According to GGA-PBEsol, the hexagonal PRuZr(10-10) surface (film thickness 22.2 Å) has a surface formation energy of 2.59 J/m2.
According to r²SCAN, the (110) surface of Mg4Ni3 (C2/m) (11.4 Å film) has a calculated electronic band gap of 0.00 eV.
At the GGA-PBEsol level, the Al4CuRu(101) surface (#123) (film thickness 13.4 Å) (remark: doubtful) shows a density of states N(E) averaged over approximately EF ± 0.2 eV of 0.464 states/eV per atom.
According to GGA-PBE, the AgCuO2(010) surface (#12) (film thickness 8.5 Å) has an average nearest-neighbor distance of 1.947 angstrom, a z_max − z_min of the slab's atomic positions of 7.745 angstrom and a smallest interatomic separation of 1.837 angstrom.